r2SCAN+rVV10 gives diamond-type carbon(110) covered by tungsten(110) an interlayer distance at the interface of 1.93 Å.

r2SCAN+rVV10 gives Hf-terminated strontium hafnate (010) covered by magnesium(0001) an interlayer distance at the interface of 1.95 Å.

r2SCAN+rVV10 predicts that lanthanum gallate (120) covered by lead(001) has an interlayer distance at the interface of 2.25 Å.

r2SCAN+rVV10 predicts that Au(111) on SiC(11−20) (4H structure) has an interlayer distance at the interface of 2.09 Å.

r2SCAN+rVV10 predicts that potassium bromide (110) covered by gold(001) has an interlayer distance at the interface of 2.86 Å.

r2SCAN+rVV10 predicts that lithium fluoride (001) covered by tantalum(110) has an interlayer distance at the interface of 2.44 Å.

r2SCAN+rVV10 predicts that Cr(110) on AlF3(11−20) (rhombohedral trifluoride structure) has an interlayer distance at the interface of 1.74 Å.

r2SCAN+rVV10 gives C54-type titanium disilicide (001) covered by magnesium(0001) an interlayer distance at the interface of 2.40 Å.

r2SCAN+rVV10 gives Sn-terminated strontium stannate (010) covered by osmium(0001) an interlayer distance at the interface of 2.04 Å.

r2SCAN+rVV10 gives K(110) on ZrC(110) (rock salt structure) an interlayer distance at the interface of 2.43 Å.

r2SCAN+rVV10 predicts that Co(0001) on ScPO4(100) (zircon structure) has an interlayer distance at the interface of 2.02 Å.

r2SCAN+rVV10 gives baddeleyite-type zirconia(−111) covered by titanium aluminide (101) an interlayer distance at the interface of 1.23 Å.

r2SCAN+rVV10 predicts that Ir(111) on ZrO2-ended BaZrO3(001) (cubic perovskite structure) has an interlayer distance at the interface of 2.26 Å.

r2SCAN+rVV10 predicts that Cr(110) on MoB(112) (α-MoB structure) has an interlayer distance at the interface of 1.79 Å.

r2SCAN+rVV10 gives yttrium fluoride (010) covered by titanium aluminide (101) an interlayer distance at the interface of 1.56 Å.

r2SCAN+rVV10 gives baddeleyite-type zirconia(111) covered by rhenium(0001) an interlayer distance at the interface of 1.39 Å.

r2SCAN+rVV10 predicts that tetragonal zirconia-type zirconia(101) covered by ruthenium(0001) has an interlayer distance at the interface of 1.60 Å.

r2SCAN+rVV10 predicts that yttrium monosilicide (010) covered by aluminum(111) has an interlayer distance at the interface of 2.42 Å.

r2SCAN+rVV10 gives lithium metasilicate (100) covered by copper(001) an interlayer distance at the interface of 2.23 Å.

r2SCAN+rVV10 gives Ru(0001) on TiAl-ended Ti3AlN(111) (antiperovskite structure) an interlayer distance at the interface of 2.07 Å.

r2SCAN+rVV10 predicts that hafnium silicate (101) covered by gold(111) has an interlayer distance at the interface of 2.55 Å.

r2SCAN+rVV10 gives Al(001) on C(111) (diamond structure) an interlayer distance at the interface of 1.80 Å.

r2SCAN+rVV10 gives Hf-terminated strontium hafnate (101) covered by gold(001) an interlayer distance at the interface of 2.29 Å.

r2SCAN+rVV10 predicts that BaO-terminated barium titanate (001) covered by Pt3Sn(111) (remark: the interface didn't stay intact) has an interlayer distance at the interface of 2.75 Å.